Simulation summary

formula & symmetry & case & functional & result \\
\hline
PbLa2S4 & I-42d & - & DFT-HSE06 & HSE06 electron DOS mass 1.04 m0; n-type Fermi surface complexity factor N$_v$*K* from HSE06 2.3; smallest principal electron effective mass (HSE06) 0.31 m0; effective mass m* of electrons along the axis of largest mass from the HSE06 hybrid functional 1.10 m0; minimum vertical separation between the two lowest conduction bands near the CBM (HSE06) 0.54 eV; assured electron complexity factor (HSE06) 2.3 \\
InO(NO$_3$) & No. 82 & - & TASK & calculated E$_g$^dir − E$_g$ (TASK) 0.06 eV \\
orthorhombic MoPO4 & Cmcm, orthorhombic & - & r2SCAN+U & formation energy from the elements -2.34 eV per atom \\
K3TaNb2B6O18 & Pc & (010) surface & DFT-r2SCAN & ionisation energy 6.60 eV \\